DFT results

| crystal | symmetry | case | theory | quadrupole coupling eQVzz/h of ¹⁷O [MHz] | net spin on the atom (in its Voronoi cell) [electrons] |
|---|---|---|---|---|---|
| monoclinic HfO2 | P2_1/c, No. 14 | F_O-In_Hf pair, charge +1, spin 1/2, on the O site with 3 Hf at a mean 2.08 Å, about C1 symmetry, nucleus: O with 2 Hf at 2.04 to 2.10 Å and 1 In at 2.09 Å, 2.81 Å from the atom with the most spin | r²SCAN on HSE06 geometries | -2.15 | 0.047 |